Calculated properties

formula  symmetry  system  functional  remark  relaxed ΔW_sep per Ni atom (bulk-to-surface E_seg, negative if embrittling) [eV]  relative change in relaxed W_sep vs. the pure crystal [%]
cubic Ir  Fm-3m  (111) cleavage through a layer of substitutional Ni on Ir sites, Ni coverage 3.91 atoms nm⁻² or 1 per 4 primitive 1×1 cells, no net cell charge, cleavage through a 2.22 Å interlayer gap  PBEsol on rescaled r2SCAN geometries  the same calculation in r2SCAN missed its lab check; may be of another magnetic state  -0.04  -0.5